Computed values

CuAgMnSiTe4 (space group I-4, #82) by PBEsol+DMFT → calculated band-gap energy 1.09 eV
Cd2Al2S2Se3 (space group P-3m1, #164), in the Mg2Al2S2Se3 lattice by rVV10 → calculated band-gap energy 0.62 eV